DFT results

r²SCAN+rVV10 run on a free-standing (001) film of 6 cation layers cut from tetragonal (P42/nmc) HfO2, indexed on a 3.6 × 3.6 × 5.2 Å cell, at +3% biaxial strain, bare, held to its symmetry (remark: not checked against measurements; keeps its phase only while its symmetry is held) finished: ⟨d_bond⟩ in cation layer 1 from the surface (both faces averaged) = 2.064 Å, ⟨d_bond⟩ in cation layer 2 from the surface (both faces averaged) = 2.127 Å, ⟨d_bond⟩ in cation layer 3 from the surface (both faces averaged) = 2.149 Å
r²SCAN+rVV10 run on m-Hf0.5Zr0.5O2 (-101) slab in vacuum (P21/c, 8 cation layers), Hf and Zr in alternate planes, with 4 H2O taken up on each face per 35 Å² cell (remark: not checked against measurements) finished: ⟨d_bond⟩ in cation layer 1 from the surface (both faces averaged) = 2.134 Å, ⟨d_bond⟩ in cation layer 2 from the surface (both faces averaged) = 2.131 Å, ⟨d_bond⟩ in cation layer 3 from the surface (both faces averaged) = 2.132 Å, ⟨d_bond⟩ in cation layer 4 from the surface (both faces averaged) = 2.133 Å
r²SCAN+rVV10 run on freestanding (101)-oriented ZrO2 thin film 8 cation layers thick, cut from the ferroelectric orthorhombic Pca2_1 phase, polar axis c, 1×2 cell, with 1 × (F⁻ added on the positive face and O replaced by F on the negative face) per 74 Å² cell (remark: not checked against measurements) finished: mean nearest-neighbor cation–anion distance in cation layer 1 from the polarization's positive face = 2.098 Å, mean nearest-neighbor cation–anion distance in cation layer 2 from the polarization's positive face = 2.132 Å, mean nearest-neighbor cation–anion distance in cation layer 3 from the polarization's positive face = 2.132 Å, mean nearest-neighbor cation–anion distance in cation layer 4 from the polarization's positive face = 2.137 Å, mean nearest-neighbor cation–anion distance in cation layer 5 from the polarization's positive face = 2.141 Å, mean nearest-neighbor cation–anion distance in cation layer 6 from the polarization's positive face = 2.146 Å